DFT results

At the DD-RSH-CAM level, potassium at an interstitial site in monoclinic B4C in Cm (remark: this charge state isn't settled) shows a distance from the K atom to its nearest neighbour, C (charge +1) of 2.23 Å, a distance from the K atom to its nearest neighbour, C (charge -1) of 2.24 Å and a distance from the K atom to its nearest neighbour, C (charge -2) of 2.23 Å.